DFT results

| Compound | Symmetry | Case | Theory | Result | lab value |
|---|---|---|---|---|---|
| Ni2O3 | R-3c | - | DFT-PBE | density 6.01 g/cm³; energy above competing phases 1 meV/atom; cohesive energy 4.55 eV/atom; states at Fermi level 0.38 per eV per atom | Ni2O3 (phase not stated): density = 4.83 g/cm³ |
| Na3Sr9P7 | P-6 | - | DFT-r2SCAN | density 3.39 g/cm³; energy above competing phases 26 meV/atom; cohesive energy 3.38 eV/atom | - |
| β-SbO2 | - | - | r2SCAN+rVV10 | density 6.72 g/cm³; energy above competing phases -92 meV/atom; cohesive energy 4.40 eV/atom | SbO2 (cervantite, Pna21): density = 6.5 g/cm³ (typical value for natural mineral); SbO2 (phase not stated): cohesive energy = 4.1853 eV per atom (0 K) |
| zinc-blende ZnS | - | - | DFT-r2SCAN | density 4.14 g/cm³; energy above competing phases -599 meV/atom; cohesive energy 3.19 eV/atom | density = 4.1 g/cm³ (β (cubic), theoretical density), cohesive energy = 3.17 eV per atom (sphalerite) |
| EuIBr | Pnma | - | DFT-PBE | density 5.97 g/cm³; energy above competing phases 30 meV/atom; cohesive energy 3.36 eV/atom | - |
| Fe2VO4 | C2/m | - | r2SCAN+U | density 5.00 g/cm³; energy above competing phases 8 meV/atom | - |
| ZnFeSiO4 | Imma | - | r2SCAN+U | density 5.14 g/cm³; energy above competing phases 48 meV/atom | - |
| ZnP2O6 | I-42m | spin-paired calculation | DFT-r2SCAN | density 2.21 g/cm³; cohesive energy 5.00 eV/atom | ZnP2O6 (amorphous): density = 2.88 g/cm³ (melt-quenched glass) |